Simulation summary

We ran HSE06+D3(BJ) on an aluminum atom occupying a tungsten lattice site (site 2 of 2) in ordered WVS2.5Se1.5 [P3m1, No. 156] (substituted fraction x = 1/6) and found that its total spin moment ms of the cell is 8.119 Bohr magnetons and its maximum atom-resolved spin moment is 1.210 Bohr magnetons.

We ran r2SCAN+D3(BJ) on a neutral phosphorus vacancy in GaAl3N3P [Amm2, No. 38] (simulation box of 64 atoms) and found that its total spin moment ms of the cell is 1 Bohr magnetons and its maximum atom-resolved spin moment is 0.042 Bohr magnetons.

When a neutral bismuth vacancy in KP2BiS6 [P21, No. 4] (simulation box of 40 atoms) is calculated with r2SCAN, the total spin moment ms of the cell is 1 Bohr magnetons and the maximum atom-resolved spin moment is 0.242 Bohr magnetons.

When a bromine atom occupying a sulfur lattice site (next to 2 Te and 1 Zr) in a sheet of ZrTeS4 (substituted fraction x = 1/48) is calculated with r2SCAN, the total spin moment ms of the cell is 1 Bohr magnetons and the maximum atom-resolved spin moment is 0.173 Bohr magnetons.

When a neutral silver antisite on the copper site (site 1 of 2) in AgCu4F8 [C2/m, No. 12] (simulation box of 26 atoms) is calculated with HSE06, the total spin moment ms of the cell is 6 Bohr magnetons and the maximum atom-resolved spin moment is 0.808 Bohr magnetons.

When a neutral indium antisite on the sulfur site (site 2 of 4) in ordered In0.25Ga0.75S [R3m, No. 160] (simulation box of 32 atoms) is calculated with LDA (remark: doubtful: the moment doesn't fit the electron count, so bands are partly filled on this k-mesh), the total spin moment ms of the cell is 0.562 Bohr magnetons and the maximum atom-resolved spin moment is 0.041 Bohr magnetons.

When a lead atom occupying an aluminum lattice site (site 1 of 2) in montebrasite (LiHAlPO5) (substituted fraction x = 1/4) is calculated with optB86b-vdW, the total spin moment ms of the cell is 0.980 Bohr magnetons and the maximum atom-resolved spin moment is 0.292 Bohr magnetons.

We ran PBEsol on K substituting for Ti in tetragonal SrTiO3 [I4/mcm] (1 in 8) and found that its total spin moment ms of the cell is 2.961 Bohr magnetons and its maximum atom-resolved spin moment is 0.290 Bohr magnetons.

When a neutral gallium antisite on the phosphorus site (site 4 of 4) in ordered Ga0.875Al0.125P0.5As0.5 [R3m, No. 160] (simulation box of 48 atoms) is calculated with LDA (remark: doubtful: the moment doesn't fit the electron count, so bands are partly filled on this k-mesh), the total spin moment ms of the cell is 0.869 Bohr magnetons and the maximum atom-resolved spin moment is 0.091 Bohr magnetons.

When a hydrogen atom occupying an oxygen lattice site (4-fold site) in bridgmanite (MgSiO3) (substituted fraction x = 1/24) is calculated with r2SCAN, the total spin moment ms of the cell is 1 Bohr magnetons and the maximum atom-resolved spin moment is 0.120 Bohr magnetons.

We ran PBEsol on a chromium atom occupying a boron lattice site in cubic BAs (substituted fraction x = 1/27) and found that its total spin moment ms of the cell is 3 Bohr magnetons and its maximum atom-resolved spin moment is 2.469 Bohr magnetons.

We ran r2SCAN+D4 on an arsenic atom occupying a selenium lattice site in a sheet of Th2S2SeH2 (substituted fraction x = 1/4) and found that its total spin moment ms of the cell is 1 Bohr magnetons and its maximum atom-resolved spin moment is 0.370 Bohr magnetons.

When I substituting for Se (site 3 of 4) in MgZn7S4Se4 [P3m1] (25% I) is calculated with r2SCAN, the total spin moment ms of the cell is 0.959 Bohr magnetons and the maximum atom-resolved spin moment is 0.251 Bohr magnetons.

We ran r2SCAN on a neutral aluminum vacancy (4-fold site) in MgInAlO4 [Cm, No. 8] (simulation box of 28 atoms) and found that its total spin moment ms of the cell is 3 Bohr magnetons and its maximum atom-resolved spin moment is 0.674 Bohr magnetons.

When a neutral Cd vacancy (site 2 of 2) in YCd2SbO6 [R3] (40-atom cell) is calculated with PBEsol, the total spin moment ms of the cell is 1.983 Bohr magnetons and the maximum atom-resolved spin moment is 0.153 Bohr magnetons.

When a carbon atom occupying an indium lattice site in beta-InSe [P63/mmc, No. 194] (substituted fraction x = 1/16) is calculated with HSE06+D3(BJ) (remark: doubtful), the total spin moment ms of the cell is 0.500 Bohr magnetons and the maximum atom-resolved spin moment is 0.064 Bohr magnetons.

When Fe substituting for W in WMoNi2 [P4/mmm] (1 in 8) is calculated with PBEsol (remark: doubtful), the total spin moment ms of the cell is 2.51 Bohr magnetons.

When a neutral cesium vacancy in ordered Cs0.5K1.5CuP [Pm, No. 6] (simulation box of 32 atoms) is calculated with r2SCAN, the total spin moment ms of the cell is 1 Bohr magnetons and the maximum atom-resolved spin moment is 0.050 Bohr magnetons.

We ran PBEsol on a neutral scandium vacancy (site 4 of 6) in YSc6InN8 [R3m, No. 160] (simulation box of 48 atoms) (remark: doubtful: the moment doesn't fit the electron count, so bands are partly filled on this k-mesh) and found that its total spin moment ms of the cell is 1.643 Bohr magnetons and its maximum atom-resolved spin moment is 0.268 Bohr magnetons.

We ran r2SCAN on a manganese atom occupying an iridium lattice site in CeIrIn5 [P4/mmm, No. 123] (substituted fraction x = 1/4) (remark: doubtful) and found that its total spin moment ms of the cell is 5.98 Bohr magnetons.

When Au substituting for Si in orthorhombic MgSiN2 [Pna21] (25% Au) is calculated with LDA (remark: doubtful: the cells may differ in a second way, such as a distortion that only some of them made, so their differences needn't come from the stated change), the total spin moment ms of the cell is 0.343 Bohr magnetons and the maximum atom-resolved spin moment is 0.080 Bohr magnetons.

When an iron atom occupying a tin lattice site in Sn2TiO4 [P42/mbc, No. 135] (substituted fraction x = 1/8) is calculated with PBEsol, the total spin moment ms of the cell is 4 Bohr magnetons and the maximum atom-resolved spin moment is 3.148 Bohr magnetons.

When a phosphorus atom occupying an oxygen lattice site in FrSbO3 [R-3, No. 148] (substituted fraction x = 1/18) is calculated with r2SCAN, the total spin moment ms of the cell is 1 Bohr magnetons and the maximum atom-resolved spin moment is 0.596 Bohr magnetons.

We ran r2SCAN on a lead atom occupying an indium lattice site (site 1 of 2) in Sc4NiIn3 [P4/mmm, No. 123] (substituted fraction x = 1/12) (remark: doubtful) and found that its total spin moment ms of the cell is 4.537 Bohr magnetons.

When a neutral hydrogen interstitial defect in inverse perovskite Rb3AuO (simulation box of 40 atoms) is calculated with LDA (remark: doubtful: the moment doesn't fit the electron count, so bands are partly filled on this k-mesh), the total spin moment ms of the cell is 0.523 Bohr magnetons and the maximum atom-resolved spin moment is 0.147 Bohr magnetons.

When a neutral phosphorus vacancy (site 2 of 2) in ordered Ga0.5Al0.5P0.75Sb0.25 [Amm2, No. 38] (simulation box of 32 atoms) is calculated with r2SCAN+D4, the total spin moment ms of the cell is 1 Bohr magnetons and the maximum atom-resolved spin moment is 0.111 Bohr magnetons.

When Be substituting for Si in cubic CaSiO3 perovskite [Pm-3m] (1 in 7) is calculated with PBEsol (remark: doubtful: the moment doesn't fit the electron count, so bands are partly filled on this k-mesh), the total spin moment ms of the cell is 0.668 Bohr magnetons and the maximum atom-resolved spin moment is 0.043 Bohr magnetons.

We ran HSE06+D3(BJ) on a boron atom occupying a selenium lattice site in β-GaSe (substituted fraction x = 1/16) (remark: doubtful) and found that its total spin moment ms of the cell is 1 Bohr magnetons.

When a calcium atom occupying an yttrium lattice site in YF3 [P-3c1, No. 165] (substituted fraction x = 1/6) is calculated with r2SCAN+D3(BJ), the total spin moment ms of the cell is 0.999 Bohr magnetons and the maximum atom-resolved spin moment is 0.101 Bohr magnetons.

We ran PBEsol on a neutral nitrogen vacancy (site 2 of 2) in NaAgN2O4 [Fdd2, No. 43] (simulation box of 32 atoms) and found that its total spin moment ms of the cell is 1 Bohr magnetons and its maximum atom-resolved spin moment is 0.373 Bohr magnetons.

We ran r2SCAN on a neutral zinc vacancy (next to 4 Se) in ordered Cd0.6Zn0.4Se0.8Te0.2 [R3m, No. 160] (simulation box of 40 atoms) (remark: doubtful: the moment doesn't fit the electron count, so bands are partly filled on this k-mesh) and found that its total spin moment ms of the cell is 1.556 Bohr magnetons and its maximum atom-resolved spin moment is 0.201 Bohr magnetons.

When a gallium atom occupying a zinc lattice site (6-fold site) in Zn2VO4 [Imma, No. 74] (substituted fraction x = 1/8) is calculated with BEEF-vdW, the total spin moment ms of the cell is 5 Bohr magnetons and the maximum atom-resolved spin moment is 1.210 Bohr magnetons.